Calculated properties

O vacancy with added S near the interface of Al2O3 on cation-terminated In0.5Ga0.5As(001), depth 0.1 Å in In0.5Ga0.5As from interface 1, upper cation-terminated In0.5Ga0.5As(001)/Al2O3 interface by HSE (remark: one site in one model; shallow levels aren't counted; includes a wider rearrangement of the stack) => stable charge across the gap of In0.5Ga0.5As 0.00 e